Computed values

Calculations on Zr on Nb's site in amorphous NbN (mean over sites) with PBEsol on r2SCAN geometries (remark: not checked against measurements; a learned potential made the glass; sites were chosen for an easy hop of the host's atom) yield a binding energy to a neighboring Nb vacancy (positive = attractive) of 0.10 eV, a vacancy exchange barrier with a neighboring Nb vacancy of 1.24 eV and an excess activation energy of vacancy-mediated hopping over Nb's own (hop barrier difference less vacancy binding) of -0.40 eV.